Simulation summary

compound  space group  system  method  remark  result
wurtzite GaN  -  B-Mn pair (B_Ga–Mn_Ga), charge +1, spin 3/2, about C1 symmetry, nucleus: Ga with 4 N at 1.94 to 1.98 Å, 3.12 Å from the atom with the most spin  r²SCAN on HSE06 geometries  the isotropic part lacks core polarization; in a test radical the isotropic part was over 25% off the all-electron value  isotropic ⁶⁹Ga hyperfine coupling a 29.8 MHz; axial ⁶⁹Ga hyperfine coupling b (A∥ = a + 2b) 1.73 MHz
SiO2 (amorphous, 4.1 surface OH per nm²)  -  Al atom (in AlBr; bonded to Br, and to 3 O of the surface) of the adsorbed product of the step O-H* + O-AlBr2* → (O)2AlBr* + HBr (earlier: AlBr3 monomer binds at O-H and loses Br as HBr), coverage = 0.69/nm2  r²SCAN ΔSCF on r²SCAN+rVV10 geometries  its lab check passed, but had no case like this; one small patch, and a learned potential made the glass; the surface is metastable, as it has a lower form; its calibration, in a metal, may not carry over; the product may have lower forms  core-level Al 2p3/2 binding energy (from the vacuum level of the adsorbate-free surface, calibrated to one measured line) 80.91 eV
β-Si3N4(0001) with 6.0 NH2/nm² and 6.0 NH/nm²  -  band of the rock of NH2 bonded to Si (mixed with the bend of CH bonded to two C and Ru; 2 modes per cell) at the reacting site after the step N-H* + RuCp2 → N-Ru(C5H5)* + CpH, supercell cross-section 1.5 nm²  GGA-PBEsol  such values missed their lab check in r2SCAN+rVV10; the product may have lower forms  harmonic wavenumber (intensity-weighted mean) 892 cm-1
ZrSiO4  I41/amd  P on Si's site next to P on Si's site, in its lowest form at each charge  DD-r²SCAN  the pair may not be bound; not checked against measurements  transition level above valence band (+2/0) 6.27 eV; pressure coefficient of the transition level's height above the valence band (+2/0) 18 meV/GPa; pressure coefficient of the transition level's depth below the conduction band (+2/0) 9 meV/GPa
rutile SnO2  -  Sb-Zn pair (Sb_Sn–Zn_Sn), global-minimum configuration found for each charge state  DD-r²SCAN  not checked against measurements  transition level above valence band (+1/0) 1.14 eV; pressure coefficient of the transition level's height above the valence band (+1/0) -4 meV/GPa; pressure coefficient of the transition level's depth below the conduction band (+1/0) 58 meV/GPa
m-ZrO2(-111) fluorinated to 18.0 F per nm²  -  reaction Zr(acac)4* → Zr vacancy + Zr(acac)4(g) at a top Zr atom (originally bonded to 6 F; already out on the surface, 6.4 Å from its lattice site), with surface reconstruction, 1.33 nm² surface cell  HSE06-D3(BJ)//r²SCAN+rVV10  not checked against measurements; a state may be metastable; crowded by its periodic images; the surface has many rebuilt forms, and lower ones may exist; the surface is metastable, as it has a lower form  desorption energy of the etch product 3.89 eV
Ni5Al3  Cmmm  O at a vacancy of Ni near Ni on Al's site, replacing one 2b Al atom, with the a axis shorter than b  r²SCAN + defect scattering theory  not checked against measurements; probably only metastable against splitting into two defects; another form has nearly the same energy; it's magnetic in only some functionals  residual resistivity in the dilute limit (averaged over directions) 39.3 μΩ cm per at.%; residual resistivity in the dilute limit (along a) 31.2 μΩ cm per at.%; residual resistivity in the dilute limit (along b) 53.4 μΩ cm per at.%; residual resistivity in the dilute limit (along c) 33.3 μΩ cm per at.%
amorphous indium gallium zinc oxide with an atomic ratio of In:Ga:Zn = 4:1:1  -  H atom (of a hydroxyl; nearest O at 0.980 and 1.81 Å; its O has In at 2.20 Å (which has 6 O), In at 2.32 Å (6 O)) at interstitial H (charge -1; as a hydroxyl; nearest metals In at 2.5 Å, In at 2.7 Å, In at 2.8 Å, In at 3.2 Å and In at 3.3 Å)  r²SCAN  such values missed their lab check, which had only other elements; a learned potential made the glass; metals trap two of the electrons, and in HSE06 such forms are almost never as stable as charge +1; includes a lasting rearrangement of the glass  quadrupole coupling C_Q of ²H 0.249 MHz; field-gradient asymmetry η 0.11
amorphous HfO2 film with Ti3AlC(001) top and bottom electrodes  -  O atom (bonded to 3 Hf at 1.99 to 2.04 Å; 2.5 Å from the defect's centre; 4.7 Å into the amorphous HfO2 from the electrode's outer plane) at an O vacancy (3.8 Å into the amorphous HfO2 from the electrode's outer plane) in a stack  LAK ΔSCF on r²SCAN geometries  atoms' shifts narrowly missed their lab check; one small model of the interface; the stack's own moments are left out; the shift's zero is unsure by a few tenths of an eV  core-level O 1s binding-energy shift (relative to the mean line 3 to 5.5 Å from the metal in the amorphous HfO2 without the defect) -0.26 eV
amorphous Ga-Zn oxide (Ga:Zn = 5:1)  -  Ga atom (bonded to 4 O; 3.06 Å from the defect) at interstitial H (charge +1; as a hydroxyl; nearest metals Ga at 2.5 Å, Ga at 2.6 Å, Ga at 3.1 Å, Ga at 3.4 Å and Ga at 3.5 Å)  HSE06 on r²SCAN geometries  such values missed their lab check; a learned potential made the glass; the sign means little, as η is near 1  quadrupole coupling C_Q of ⁷¹Ga 20.8 MHz
amorphous indium gallium zinc oxide with an atomic ratio of In:Ga:Zn = 1:3:2  -  Zn atom (bonded to 4 O at 1.97 to 2.04 Å), defect-free, melt-quenched sample 6  r²SCAN with semicore states  such values missed their lab check; a learned potential made the glass  quadrupole coupling C_Q of ⁶⁷Zn 29.5 MHz
product complex of the gas-phase ligand exchange Hf(N(CH3)2)4 + AlI3 → Hf(N(CH3)2)3I + Al(N(CH3)2)I2  -  S = 0  ωB97X-D3(BJ)  -  entropy at 298 K and 1 bar relative to the separated reactants -243.6 J/(mol K); N-Al distance (additional bond between the two reactants) 1.91 Å; N-Al Mayer bond order (additional bond between the two reactants) 0.70; total Hirshfeld charge on the first reactant's atoms 0.27 e
diffusion of the pair of substitutional Ta and a vacancy on Ti sites along the (011) twin boundary in C54 TiSi2  -  with a the shortest axis and c the longest  r²SCAN  not checked against measurements; a path might leave an antisite behind  migration barrier (along [100]) 5.00 eV; migration barrier in the easiest direction minus the bulk's -0.85 eV; migration barrier in the easiest direction minus the bulk's, plus the segregation energy -1.24 eV
h-BN  P6_3/mmc  B-Mg pair (B_N–Mg_B), +3 charge state, lattice parameters fixed at experimental values  r²SCAN  such values missed their lab check  initial-state N 1s binding-energy shift from the perfect crystal (one atom 1.6 Å from the defect's centre) 3.40 eV; initial-state N 1s binding-energy shift from the perfect crystal (one atom 1.7 Å from the defect's centre) 3.40 eV; initial-state N 1s binding-energy shift from the perfect crystal (mean over 2 atoms 2.7 Å from the defect's centre, the lower in value of 2 sorts there) 3.04 eV; initial-state N 1s binding-energy shift from the perfect crystal (one atom 2.7 Å from the defect's centre, the higher in value of 2 sorts there) 4.43 eV; initial-state N 1s binding-energy shift from the perfect crystal (one atom 3.2 Å from the defect's centre) 3.09 eV
double-layer GaSe with no interlayer rotation at the halfway point of the slip between AbbA BccB and AbbA CaaC stacking orders  -  out-of-plane pressure of 2 GPa, stacking labeled bottom to top, anions in uppercase  optB86b-vdW  not checked against measurements; sensitive to the choice of valence shells  energy (enthalpy) relative to AbbA BccB stacking 32.31 meV per unit cell; interlayer spacing between the facing atomic planes 3.031 Å
V_O + 2 F near the a-La2O3/a-SiO2 interface  -  0.5 angstroms inside the La2O3 (amorphous) from interface 1  HSE  one site in one model; shallow levels aren't counted  stable charge with the Fermi level at the VBM of amorphous La2O3 0.00 e; stable charge with the Fermi level at the CBM of amorphous La2O3 -2 e
Al-doped BaZrO3 perovskite with 1 Al on Zr sites and 1 interstitial hydrogen per 8 f.u.  -  most stable configuration found, fully relaxed, P1 symmetry, pseudocubic a ≤ b ≤ c  GGA-PBEsol  not checked against measurements; functionals disagree on whether it's polar; the cell is polar, so this may be a frozen ferroelectric's response; includes local shifts around the defects  ionic polarization from formal charges 2.0 μC/cm²
monoclinic HfO2  P21/c  Zr on Hf's site next to interstitial Cu, charge +2, spin 1/2, about C1 symmetry, nucleus: O with 1 Cu at 1.90 Å and 3 Hf at 2.14 to 2.20 Å, 1.9 Å from the atom with the most spin, the higher in isotropic coupling's size of 2 such  HSE  -  isotropic ¹⁷O hyperfine coupling a -32.7 MHz; axial ¹⁷O hyperfine coupling b (A∥ = a + 2b) -16.6 MHz; quadrupole coupling eQVzz/h of ¹⁷O -3.29 MHz; field-gradient asymmetry η 0.47; net spin on the atom (in its Voronoi cell) 0.090 electrons; net s spin on the atom (in its PAW sphere) 0.004 electrons
(CH3)3CNH2* → CH3C(CH2)(CH3)NH2* + H* on Mo(110) already carrying 5.3 × 10¹⁴ I adatoms/cm²  -  cell cross-section 1.12 nm^2  r²SCAN+rVV10//rev-vdW-DF2  the same calculation in rev-vdW-DF2 missed its lab check on clean surfaces' barriers  activation barrier from the adsorbed reactant 0.96 eV; energy of the transition state less that on the clean surface, both relative to the gas 0.90 eV
C  Fd-3m  Al-O pair (Al_C–O_C), charge -2, spin 1/2, about C1 symmetry, nucleus: O with 1 C at 1.29 Å and 1 Al at 1.64 Å, part of the defect, 1.88 Å from the atom with the most spin  HSE  -  principal ¹⁷O hyperfine value (smallest in size) -204 MHz; principal ¹⁷O hyperfine value (middle in size) -205 MHz; principal ¹⁷O hyperfine value (largest in size) -250 MHz; core-polarization part of the isotropic ¹⁷O hyperfine coupling 8.77 MHz
ZB ZnO containing scandium dopants on 12.5% of cation sites and compensating cation vacancies at a site fraction of 6.25%  -  0 GPa, Zn39Sc6O48 quasirandom supercell, single configuration  r²SCAN+rVV10  -  effective coordination number of Zn 3.9; mean bond length of Zn 1.963 Å; effective coordination number of Sc 4.5; mean bond length of Sc 2.040 Å; effective coordination number of O 3.7; mean bond length of O 1.972 Å
S_O near the a-HfO2/monolayer WS2 interface  -  1.3 Å into the amorphous HfO2 from interface 1, at a site bonded to 3 Hf, Fermi level at the VBM of monolayer WS2, against orthorhombic S8 and O2 molecules  HISS  one site in one model; not checked against measurements  formation energy (charge +1) 2.52 eV; formation energy (charge 0) 2.81 eV
wurtzite ZnO  -  Ag-N pair (Ag_Zn–N_O), +1 charge state, S = 1/2, symmetry close to Cs  HSE  this charge is never the stable one; the ground state is unsure  net spin on all the Ag atoms -0.04 electrons; net spin on all the N atoms 0.96 electrons; net spin on all the O atoms 0.27 electrons; net spin on all the Zn atoms -0.19 electrons
SiO2/Si(001)  -  added F atom (bonded to 1 Si at 1.61 Å; 0.6 Å into the amorphous SiO2 from the interface) at a Si dangling bond (backed by three Si, a model of the Pb1 centre) with added F (charge 0; at the interface) in a stack  HSE06 ΔSCF  atoms' shifts narrowly missed their lab check; one small model of the interface  core-level F 1s binding energy (from the valence band maximum of Si, calibrated to one measured line) 684.97 eV
outward hopping of O at the Si termination of NbSi2(10-12)  -  initial state: most stable site 2.15–4.3 Å deep, final state: most stable subsurface site down to 2.15 Å, moving atom: the most weakly adsorbed of 5 O per cell (4.9 nm⁻²), others remain adsorbed  rev-vdW-DF2  not checked against measurements; not the effective barrier, as the route passes a lower minimum that would trap the atom  energy of the saddle point relative to the starting site (without zero-point energy) 0.75 eV
H atom in an interstitial position near the boundary between orthorhombic Hf0.5Zr0.5O2(100) and amorphous SiO2  -  1.8 Å inside a-SiO2 from interface 1, coordinated by 1 O (q = +1) or 1 Si (q = -1)  HSE  one site in one model; shallow levels aren't counted  stable charge with the Fermi level at the VBM of orthorhombic Hf0.5Zr0.5O2 1 e; stable charge with the Fermi level at the CBM of orthorhombic Hf0.5Zr0.5O2 -1 e
gaseous FeF2(CO)3  -  name: tricarbonyldifluoroiron  binary-encounter-Bethe (BEB) theory on G0W0 levels//ωB97X-D3(BJ)  not checked against measurements  peak total electron-impact ionization cross section 14.8 Å²; electron energy at the peak of the ionization cross section 106 eV
tetragonal GeO2  -  Ru-for-Ge substitution (Ru_Ge), charge 0, spin 1, about D2h symmetry, nucleus: Ge with 6 O at 1.86 to 1.92 Å, 2.91 Å from the atom with the most spin, mean of 2 alike  HSE  the isotropic part lacks core polarization  principal ⁷³Ge hyperfine value (smallest in size) 2.93 MHz; principal ⁷³Ge hyperfine value (middle in size) 3.07 MHz; principal ⁷³Ge hyperfine value (largest in size) 3.23 MHz
P on Se's site in free-standing monolayer WSe2 (2H) under 4% biaxial tension  -  -  HSE  a lower bound, as the guest's own compounds aren't counted; not checked against measurements  formation energy when neutral (W-rich, with P from black P) 0.54 eV; formation energy when neutral (Se-rich, with P from black P) 1.45 eV
Ta4N5  I4/m  B at a vacancy trap on the N sublattice, the lowest of the inequivalent N sites, B coordinated by 5 Ta, vacancy formation included, B referenced to α-rhombohedral B, removed N to the pure element  PBEsol on rescaled r²SCAN geometries  not checked against measurements  solution energy (without zero-point energy) 2.55 eV
H-terminated Ge(110)  -  neutral Te atom on Ge's site, periodic surface cell, 1.36 nm²  r²SCAN+rVV10  includes a rearrangement of the surface  mean length of the Te atom's bonds to the host (in the second atomic layer) 2.68 Å
one In atom on free-standing monolayer 1H-WSe2 with one Se vacancy in the upper face  -  -  RPBE on r²SCAN+rVV10 geometries  the same calculation in r2SCAN+rVV10 missed its lab check  energy relative to an adatom on the pristine sheet (at its deepest site) -1.05 eV